uncovered (111) face of copper, surface Cu atom (bonded to 9 Cu, and to Cl of the adsorbate; level with the adsorbate-free surface's top heavy atom; one of 3 alike) beside adsorbed atomic Cl, coverage 1.14 per nm² by r²SCAN on r²SCAN+rVV10 geometries → ground-state QTAIM charge of Cu 0.13 e, Bader charge of Cu with the core hole (hole charge included) 0.63 e